Calculated properties

RPBE//rev-vdW-DF2 run on the reaction SiH3N(CH3)2* → SiH2N(CH3)2* + H* on Si-terminated tetragonal MoSi2(112) precovered with 5.6 I per nm², 1.24 nm² cell (remark: the surface itself rearranges; the layer rearranges into a higher form than its reference, and a lower one may exist; the search may have missed a lower arrangement of the layer; it binds differently on the clean surface) finished: transition-state energy relative to that on the clean surface, both referenced to the gas phase = 2.06 eV
rev-vdW-DF2 run on amorphous InGaZnO4 with 6.9 OH/nm², band of the bend of OH bonded to Ga and In (one mode per cell) at the reacting site before the step O-H* + SiH3(NiPr2) → O-SiH3* + HNiPr2, slab model with a cell area of 1.2 nm² (remark: such values missed their lab check in r2SCAN+rVV10; one small patch, and a learned potential made the glass) finished: ω_harm = 918 cm^-1
ωB97M-V//ωB97X-D3(BJ) run on the gas-phase ligand exchange MoO2(CH3)Br + Al(CH3)3 → MoO2(CH3)2 + Al(CH3)2Br finished: quantum tunnelling correction factor at 100 °C from the Eckart model for the highest transition state = 1, quantum tunnelling correction factor at 200 °C from the Eckart model for the highest transition state = 1, quantum tunnelling correction factor at 300 °C from the Eckart model for the highest transition state = 1, quantum tunnelling correction factor at 400 °C from the Eckart model for the highest transition state = 1
HSE06 ΔSCF on r²SCAN+rVV10 geometries run on hydroxylated hexagonal La2O3(0001), with 10.0 OH per nm², surface O atom (bonded to H and 2 La; donating an H bond to S; 0.1 Å below the adsorbate-free surface's top heavy atom; one of 2 alike) beside reacted H2S (split into SH (on La) and H (on O)), coverage 0.83 per nm² (remark: its lab check passed, but had no case like this; one of several forms of this termination; the surface is metastable, as it has a lower form; other products may be lower; a little less sure, as it converged slowly) finished: O 1s binding energy (referenced to the vacuum level of the adsorbate-free surface, calibrated to one measured line) = 533.52 eV
HSE06 ΔSCF on r²SCAN+rVV10 geometries run on clean, dimerized Si0.5Ge0.5(100) with p(2x2) dimer buckling, Sn atom (in C6H18N3Sn; bonded to 3 N, and to Ge of the surface) of reacted Sn(NMe2)4 (split into C6H18N3Sn (on Ge and Si) and C2H6N (on Si)), adsorption density 0.82 nm⁻² (remark: its lab check passed, but had no case like this; one random arrangement of the alloy; its calibration, in a metal, may not carry over; other products may be lower) finished: Sn 3d5/2 binding energy (referenced to the vacuum level of the adsorbate-free surface, calibrated to one measured line) = 491.40 eV
r²SCAN on HSE06 geometries run on ZrHfO4 (space group Pc), nearest-neighbor W_Hf–Si_Hf pair, polar orthorhombic phase, Hf and Zr in alternate (001) planes, charge -1, spin 3/2, about C1 symmetry, nucleus: O with 1 Zr at 2.09 Å, 1 W at 2.13 Å and 1 Hf at 2.14 Å, 2.13 Å from the atom with the most spin (remark: in a test radical the isotropic part was over 25% off the all-electron value) finished: isotropic ¹⁷O hyperfine constant A_iso = -2.12 MHz, ¹⁷O anisotropic HFCC A_aniso (A∥ = A_iso + 2A_aniso) = 1.51 MHz
rev-vdW-DF2 run on subsurface interstitial H under the Al-terminated γ-TiAl(110) surface, indices of the four-atom cell, the most weakly bound atom of an adsorbed layer of 10.2 H atoms/nm² (7 per cell), with the others left on the surface, most stable site 2.15 to 5 Å deep finished: height h of H above the top atoms of the bare surface = -5.54 Å, r(H–nearest Ti) = 1.98 Å, r(H–nearest Al) = 2.08 Å, d(H–H) to the nearest other atom of the adlayer = 5.52 Å, Bader net atomic charge Q(H) = -0.91 e
harmonic transition-state theory on r²SCAN+rVV10//rev-vdW-DF2 run on transfer of one hydrogen atom from SiH3N(CH3)2* to the surface, leaving SiH2N(CH3)2*, on NiSi(111) (Ni/Si-terminated, 8.6 preadsorbed CO/nm²), periodic surface cell of 1.16 square nanometres (remark: the same calculation in rev-vdW-DF2 missed its lab check on clean surfaces' barriers; the surface itself rearranges; the barrier may be too high, as the path starts above the reactants' lowest state; the layer rearranges into a higher form than its reference, and a lower one may exist; may be too fast, as any rise to the separated fragments isn't counted) finished: log10 of the forward rate constant in s⁻¹ at 200 °C = 1.9, log10 of the forward rate constant in s⁻¹ at 300 °C = 3.6, log10 of the forward rate constant in s⁻¹ at 400 °C = 4.8
r²SCAN run on GaP (space group F-43m), As on Ga's site at the P core of the Lomer edge dislocation, Burgers vector 1/2⟨110⟩, line along ⟨110⟩, glide plane (001), core structure: 5/7 ring, one defect per 15.4 Å of line (remark: this method missed its lab check in Si; may be much too strong, as the cell's other dislocations add to the shear; the crystal between the cell's cores is strongly sheared) finished: E_b to the dislocation (E_b > 0 attractive), E_F − E_VBM = 0.34 eV = 0.53 eV, E_b to the dislocation (E_b > 0 attractive), E_F − E_VBM = 1.14 eV = 1.25 eV
HSE06 run on Ge, nearest-neighbor V_Ge–As_Ge pair, total magnetic moment 1 μB for q = 0 and 0 μB for q = -1 (remark: the spin is unsure; depends on the cell's size) finished: configuration coordinate displacement ΔQ for the 0/-1 transition = 2.73 amu^½ Å, max. atomic displacement, 0/-1 = 0.22 Å
DD-PBE0 on r²SCAN geometries run on an extra Ti atom in amorphous Si3N4, charge 0, mean over cells' lowest sites (remark: not checked against measurements; a learned potential made the glass; the guest binds to a flaw of the glass in some cells; the glass settled further in some cells) finished: E_sol vs. isolated Ti atom = -4.51 eV
LAK on r²SCAN geometries run on amorphous indium-zinc oxide (1:2 In:Zn), Zn atom (bonded to 3 O and 1 H; to 4 O without the defect; 1.73 Å from the defect) at an O vacancy holding two H (charge 0; as two H on metals; the missing O was bonded to 2 In and 2 Zn; nearest metals In at 2.1 Å, Zn at 2.2 Å, Zn at 2.4 Å, In at 2.8 Å and Zn at 3.0 Å) (remark: such values missed their lab check; a learned potential made the glass; includes a lasting rearrangement of the glass) finished: C_Q(⁶⁷Zn) = -15.7 MHz
HSE06 ΔSCF on r²SCAN geometries run on monoclinic ZrO2 (space group P21/c), nearest-neighbor Si_Zr–La_Zr pair, charge -1, atom: O with 1 Si at 1.67 Å, 1 Zr at 2.15 Å and 1 La at 2.39 Å, 1.7 Å from the defect (remark: such values missed their lab check) finished: O 1s BE shift referenced to the same crystallographic site in the pristine host = 0.54 eV, O 1s core-level binding energy shift relative to the average over O sites in the perfect crystal = 0.29 eV
RPBE-D3//r²SCAN+rVV10 run on hexafluorobutadiene adsorbed on amorphous HfO2 with 6.7 F per nm², coverage 0.84 per nm², intact (remark: not checked against measurements; one small patch, and a learned potential made the glass; the surface is metastable, as it has a lower form) finished: adsorption energy, defined as E(adsorbate/surface) − E(surface) − E(free adsorbate) = -0.40 eV
LC-ωPBE-D3(BJ)/SMD//B3LYP-D4 with no outer waters run on aqueous conversion of [Ce(C2O4)2(OH)(H2O)2]²⁻ (distorted capped trigonal prismatic, doublet, ligand bound by 4 carboxyl O) to [Ce(C2O4)2(OH)]²⁻ (trigonal bipyramidal, doublet, ligand bound by 4 carboxyl O), balanced by liquid water; ligand, in any protonation state: oxalate (remark: not checked against measurements) finished: ΔG⦵ at 25 °C = -11.9 kJ/mol
r²SCAN run on amorphous indium-gallium oxide (2:1 In:Ga), In atom (bonded to 6 O at 2.07 to 2.42 Å), quenched structure 5, no defects (remark: such values missed their lab check, which had only other elements; a learned potential made the glass) finished: indium-115 quadrupolar coupling C_Q = 170 MHz, quadrupolar asymmetry = 0.26